{"formula": "Al8SbAs7", "sg": "#216", "case": "Si at the As position, ordered-alloy cell, site 4b, Al coordination number 4, mean interatomic distance to these Al atoms 2.48 Å", "xc": "DD-RSH-CAM", "distance from the Si atom to its nearest neighbour, Al (charge -1) [Å]": 2.42, "displacement of the Si atom from the lattice site (charge -1) [Å]": 0.01}